| compound | symmetry | case | method | r2SCAN work of adhesion to Pt(111) [J m-2] | r2SCAN wetting ratio with Pt(111) | γ_int with Pt(111) (r2SCAN) [J m-2] |
|---|---|---|---|---|---|---|
| cobalt gallium germanide Co2Ga2Ge | P-3m1, trigonal | partner: Pt(111) | r²SCAN | 3.32 | 0.97 | -0.14 |